Simulation summary

CoPt2Pd [P4/mmm], up-up-down-down spin configuration by PBEsol+SOC => highest spin moment of any atom 1.729 Bohr magnetons, largest single-atom μ_orb (magnitude) 0.058 Bohr magnetons
SrFeSb2O6 [R3] by LDA+U => highest spin moment of any atom 3.592 Bohr magnetons
Ca2MnCrF10 [P-1], at p = 6 GPa by HSE03 => highest spin moment of any atom 3.739 Bohr magnetons
FeSO4 [C2/c] by GGA-PBEsol => highest spin moment of any atom 3.587 Bohr magnetons; vs expt.: FeSO4 (orthorhombic, Cmcm): ordered moment 4.1 μB (for Fe, 4.2 K)